PBEsol gives ScGa2YN4 [Pmm2] a cell volume per atom of 13.6 Å³ per atom.